* LaY2Pd (Cmcm, no. 63): DFT-r2SCAN ΔEf -0.4 eV per atom
* skutterudite Sn3Ir2S3: DFT-r2SCAN E_above_hull 0.0 meV per atom, cohesive energy 4.67 eV per atom, density 8.28 g/cm³, ΔEf with SOC -0.547 eV per atom; vs expt.: IrSn1.5S1.5 (alloy, skutterudite-type, ordered anions, R-3): density = 8.42 g/cm³ (298 K, X-ray density)
* BaGaSbS4 (P21/m, no. 11): r2SCAN+rVV10 distance between the nearest gallium and sulfur atoms 2.20 Å, distance between the nearest antimony and sulfur atoms 2.47 Å, distance between the nearest barium and sulfur atoms 3.05 Å
* Sc6AsN2S3 (C2/m, no. 12): DFT-r2SCAN electric field gradient Vzz at As 1.11 ×10²¹ V/m², asymmetry parameter of the electric field gradient at As 0.87, magnitude of CQ(As) 8.35 MHz, max. NQR freq. (As) 4.67 MHz, electric field gradient Vzz at N -1.04 ×10²¹ V/m², asymmetry parameter of the electric field gradient at N 0.43
* Fe2TaTe3 (P21/m, no. 11): r2SCAN+rVV10 elastic stiffness constant C11 40.5 GPa, elastic stiffness constant C12 14.9 GPa, elastic stiffness constant C13 21.8 GPa, elastic stiffness constant C22 84.5 GPa, elastic stiffness constant C23 22.0 GPa, elastic stiffness constant C33 89.1 GPa
* HfRh3Ga2 (P-3m1, no. 164): DFT-r2SCAN colour parameter L* 72, CIELAB a* (+ red, − green) 0.00, CIELAB yellow-blue coordinate b* 4, metric chroma C*ab 4
* LiPuSnCl6 (P-31c): r2SCAN+rVV10 shifted to the HSE06 gap refractive index for 589 nm light polarised normal to the c axis 1.89, nc(589 nm) 1.87
* Fe2Pd8As (C2/m): DFT-r2SCAN average QTAIM charge of Fe 0.83 e, average QTAIM charge of Pd -0.22 e, average QTAIM charge of As 0.14 e
* CeBr2F (R3m): r2SCAN+rVV10 conduction-band effective mass 48.00 mₑ
* K2IF7 (C2/c, no. 15): r2SCAN shifted to the HSE06 gap principal refractive index at 589 nm (axis inclined 16° to c) 1.63, index of refraction for b-polarized light (589 nm) 1.65, refractive index for 589 nm light polarised at an angle of 55° to the a-axis 1.66
* Tl2HgNpI6 (R3), 237Np Mössbauer spectrum: DFT-r2SCAN Np isomer shift relative to NpAl2 3 mm/s
* MgNi5As3 (Cmcm, no. 63): DFT-r2SCAN distance between the nearest nickel and arsenic atoms 2.27 Å, distance between the nearest magnesium and arsenic atoms 2.75 Å
* Tl2Ag2PuTe4 (C2/m): r2SCAN+rVV10 volume per atom 31 Å³/atom
* La2PdPt3Sn4 (P-4m2, no. 115): DFT-r2SCAN energy width ΔE of the hyperbolic window 0.00 eV, avg. Im ε_inter for λ from 800 to 2500 nm 30
* UNiB4 (I4/mmm, no. 139): DFT-r2SCAN unsigned on-site spin magnetic moment (U, w/ SOC) 1.47 μ_B
* Pt3SnSb5 (P2/m): DFT-r2SCAN distance between the nearest platinum and antimony atoms 2.65 Å, distance between the nearest platinum and tin atoms 2.68 Å
* ZrPtAuIn (F-43m, no. 216): DFT-r2SCAN D(EF) 0.44 per eV per atom
* double perovskite Ba2YSbO6: DFT-HSE06 calculated smallest direct gap 5.73 eV, calculated band gap in the presence of spin-orbit coupling 5.72 eV, calculated minimum direct band gap with spin-orbit coupling 5.72 eV
* EuNi5In (R-3m, no. 166): DFT-r2SCAN ħω_p (intraband, unscreened) 2.92 eV, minimum unscreened plasma energy over polarizations 2.36 eV, first (lowest) plasmon energy 12.21 eV, negative of the ratio of the real to the imaginary part of the permittivity at 633 nm 0.40, solar absorptance of an opaque sample 35 %, visible light transmission (VLT) through a 10 nm film 25 %
* SrCuH3 (Cmc21): DFT-r2SCAN average QTAIM charge of Sr 1.50 e, average QTAIM charge of Cu 0.12 e, average QTAIM charge of H -0.54 e
* rhombohedral SbI3 (R-3, no. 148): DFT-HSE06 calculated bandgap 2.6 eV; vs expt.: band gap = 2.3 eV
* CaZrSiO5 (C2/c): r2SCAN shifted to the HSE06 gap long-wavelength refractive index 1.80, high-frequency dielectric constant 3.24, 589 nm refractive index 1.82, birefringence Δn at long wavelengths 0.066, birefringence Δn at 589 nm 0.072, Abbe number (νd) 49
* Sc4FeIn (C2/c): DFT-r2SCAN D(EF) 0.86 per eV per atom
* Cs2NaTlBi2 (Ibam, no. 72): r2SCAN+rVV10 average QTAIM atomic volume of Cs 44.1 Å3, average QTAIM atomic volume of Na 11.3 Å3, average QTAIM atomic volume of Tl 31.0 Å3, average QTAIM atomic volume of Bi 57.8 Å3